FeIr3 [P63/mmc, hexagonal] by OFR2 (remark: not the ground state) => total magnetic moment per atom 0.72 μB per atom